{"formula": "WSi₂ (tungsten disilicide)", "sg": "I4/mmm, #139", "case": "rhodium diffusion by exchange with a vacancy, substitutional on the W site, paired with V_W", "xc": "r²SCAN", "Rh magnetic moment at the saddle point [μ_B]": 0, "V_rel (saddle point) [Å3]": 8.5, "shortest Rh–Si separation in the transition-state geometry [Å]": 2.46, "shortest Rh–W separation in the transition-state geometry [Å]": 3.00}